Calculated properties

DFT-PBEsol run on trigonal La3Bi2S (P-3m1) finished: elastic constant C33 = 85.51 GPa, elastic constant C44 = 52.56 GPa, polycrystalline Poisson's ratio ν (Hill average) = 0.274, aggregate compressional wave velocity VP = 3.714 km s⁻¹, vt (polycrystal) = 2.071 km s⁻¹, Debye temperature ΘD from the average sound velocity = 217.7 K
DFT-PBEsol run on HfMo2Ga2 (P4/mbm) finished: elastic constant C33 = 313.1 GPa, elastic constant C44 = 121.1 GPa, polycrystalline Poisson's ratio ν (Hill average) = 0.258, aggregate compressional wave velocity VP = 5.598 km s⁻¹, vt (polycrystal) = 3.199 km s⁻¹, Debye temperature ΘD from the average sound velocity = 421.1 K
DFT-PBEsol run on hexagonal TaCrGe (P-62m) finished: elastic constant C33 = 305.8 GPa, elastic constant C44 = 154.5 GPa, polycrystalline Poisson's ratio ν (Hill average) = 0.291, aggregate compressional wave velocity VP = 5.604 km s⁻¹, vt (polycrystal) = 3.043 km s⁻¹, Debye temperature ΘD from the average sound velocity = 417.1 K
DFT-PBEsol run on Ti4Ga5Sn (P4/m) finished: elastic constant C33 = 190.5 GPa, elastic constant C44 = 93.70 GPa, polycrystalline Poisson's ratio ν (Hill average) = 0.241, aggregate compressional wave velocity VP = 5.561 km s⁻¹, vt (polycrystal) = 3.250 km s⁻¹, Debye temperature ΘD from the average sound velocity = 426.6 K
rVV10 run on Te2As2Se (R-3m) finished: elastic constant C33 = 43.14 GPa, elastic constant C44 = 20.69 GPa, polycrystalline Poisson's ratio ν (Hill average) = 0.251
DFT-PBEsol run on tetragonal ScZr4In5 (P4/mmm) finished: elastic constant C33 = 137.0 GPa, elastic constant C44 = 80.53 GPa, polycrystalline Poisson's ratio ν (Hill average) = 0.285, aggregate compressional wave velocity VP = 4.609 km s⁻¹, vt (polycrystal) = 2.526 km s⁻¹, Debye temperature ΘD from the average sound velocity = 302.7 K
DFT-PBEsol run on tetragonal CsCdAs (P4/nmm) finished: elastic constant C33 = 23.83 GPa, elastic constant C44 = 9.97 GPa, polycrystalline Poisson's ratio ν (Hill average) = 0.224, aggregate compressional wave velocity VP = 2.609 km s⁻¹, vt (polycrystal) = 1.557 km s⁻¹, Debye temperature ΘD from the average sound velocity = 164.1 K
DFT-PBEsol run on tetragonal ordered W0.2Mo0.8Rh (P4/mmm) finished: elastic constant C33 = 507.5 GPa, elastic constant C44 = 203.7 GPa, polycrystalline Poisson's ratio ν (Hill average) = 0.266
DFT-PBEsol run on rhombohedral Sc4Au3Ge (R-3m) finished: elastic constant C33 = 148.2 GPa, elastic constant C44 = 3.57 GPa, polycrystalline Poisson's ratio ν (Hill average) = 0.440
DFT-PBEsol run on trigonal Pt3CuAl6 (P3m1) finished: elastic constant C33 = 304.7 GPa, elastic constant C44 = 80.24 GPa, polycrystalline Poisson's ratio ν (Hill average) = 0.272, aggregate compressional wave velocity VP = 5.457 km s⁻¹, vt (polycrystal) = 3.053 km s⁻¹, Debye temperature ΘD from the average sound velocity = 404.8 K
DFT-PBEsol run on Mo4Co3 (P6/mmm) finished: elastic constant C33 = 606.5 GPa, elastic constant C44 = 117.3 GPa, polycrystalline Poisson's ratio ν (Hill average) = 0.307, aggregate compressional wave velocity VP = 6.702 km s⁻¹, vt (polycrystal) = 3.536 km s⁻¹, Debye temperature ΘD from the average sound velocity = 501.6 K
DFT-PBEsol run on RbHI2 (I4/mcm) finished: elastic constant C33 = 11.67 GPa, elastic constant C44 = 4.13 GPa, highest phonon frequency at q = 0 for the cell used in the calculation = 942.9 cm-1, polycrystalline Poisson's ratio ν (Hill average) = 0.279, aggregate compressional wave velocity VP = 2.085 km s⁻¹, vt (polycrystal) = 1.155 km s⁻¹
DFT-PBEsol run on tetragonal BaPt4B4 (I4/m) finished: elastic constant C33 = 230.7 GPa, elastic constant C44 = 32.94 GPa, polycrystalline Poisson's ratio ν (Hill average) = 0.380, aggregate compressional wave velocity VP = 4.428 km s⁻¹, vt (polycrystal) = 1.947 km s⁻¹, Debye temperature ΘD from the average sound velocity = 272.1 K
DFT-PBEsol run on rhombohedral Pt4Cu (R-3m) finished: elastic constant C33 = 375.1 GPa, elastic constant C44 = 44.24 GPa, polycrystalline Poisson's ratio ν (Hill average) = 0.374, aggregate compressional wave velocity VP = 4.319 km s⁻¹, vt (polycrystal) = 1.940 km s⁻¹, Debye temperature ΘD from the average sound velocity = 267.9 K
BLYP run on tetragonal La2Ir4InGa3 (P-4m2) finished: elastic constant C33 = 156.4 GPa, elastic constant C44 = 11.08 GPa, polycrystalline Poisson's ratio ν (Hill average) = 0.413
DFT-PBEsol run on CdBe2HgTe4 (I-42m) finished: elastic constant C33 = 75.42 GPa, elastic constant C44 = 29.55 GPa, highest phonon frequency at q = 0 for the cell used in the calculation = 444.6 cm-1, ΔE_mix vs. I-42m CdHg3Te4 and I-42m CdBe3Te4 = 30.18 meV/atom, polycrystalline Poisson's ratio ν (Hill average) = 0.305, aggregate compressional wave velocity VP = 3.563 km s⁻¹
DFT-PBEsol run on tetragonal Al2SiTe (I-42d) finished: elastic constant C33 = 86.49 GPa, elastic constant C44 = 36.67 GPa, polycrystalline Poisson's ratio ν (Hill average) = 0.281, aggregate compressional wave velocity VP = 5.364 km s⁻¹, vt (polycrystal) = 2.960 km s⁻¹, Debye temperature ΘD from the average sound velocity = 330.6 K
DFT-PBEsol run on tetragonal WNi8 (I4/mmm) finished: elastic constant C33 = 328.3 GPa, elastic constant C44 = 147.1 GPa, polycrystalline Poisson's ratio ν (Hill average) = 0.318, aggregate compressional wave velocity VP = 5.876 km s⁻¹, vt (polycrystal) = 3.037 km s⁻¹, Debye temperature ΘD from the average sound velocity = 457.2 K
DFT-PBEsol run on Ge3C (R-3m) finished: elastic constant C33 = 223.0 GPa, elastic constant C44 = 52.44 GPa, polycrystalline Poisson's ratio ν (Hill average) = 0.256, HV (empirical estimate) = 8.161 GPa, aggregate compressional wave velocity VP = 5.445 km s⁻¹, vt (polycrystal) = 3.119 km s⁻¹
DFT-PBEsol run on tetragonal Zr5AlPb2 (I4/mcm) finished: elastic constant C33 = 171.6 GPa, elastic constant C44 = 46.90 GPa, polycrystalline Poisson's ratio ν (Hill average) = 0.283, aggregate compressional wave velocity VP = 4.638 km s⁻¹, vt (polycrystal) = 2.550 km s⁻¹, Debye temperature ΘD from the average sound velocity = 303.5 K
DFT-PBEsol run on hexagonal Sc3PtZn3Si2 (P-62m) finished: elastic constant C33 = 167.1 GPa, elastic constant C44 = 85.63 GPa, polycrystalline Poisson's ratio ν (Hill average) = 0.285, aggregate compressional wave velocity VP = 5.430 km s⁻¹, vt (polycrystal) = 2.978 km s⁻¹, Debye temperature ΘD from the average sound velocity = 388.9 K
DFT-PBEsol run on tetragonal Y2Sc4Sn3O2 (I4/mmm) finished: elastic constant C33 = 162.6 GPa, elastic constant C44 = 45.08 GPa, polycrystalline Poisson's ratio ν (Hill average) = 0.246, aggregate compressional wave velocity VP = 5.447 km s⁻¹, vt (polycrystal) = 3.159 km s⁻¹, Debye temperature ΘD from the average sound velocity = 381.4 K
DFT-r2SCAN run on Ti2InAl (P4/mmm) finished: elastic constant C33 = 183.1 GPa, elastic constant C44 = 94.56 GPa, polycrystalline Poisson's ratio ν (Hill average) = 0.254, aggregate compressional wave velocity VP = 5.987 km s⁻¹, vt (polycrystal) = 3.440 km s⁻¹, Debye temperature ΘD from the average sound velocity = 438.3 K
DFT-r2SCAN run on tetragonal Zr2NbSb (P4/mmm) finished: elastic constant C33 = 221.2 GPa, elastic constant C44 = 61.03 GPa, polycrystalline Poisson's ratio ν (Hill average) = 0.282, aggregate compressional wave velocity VP = 5.183 km s⁻¹, vt (polycrystal) = 2.857 km s⁻¹, Debye temperature ΘD from the average sound velocity = 342.8 K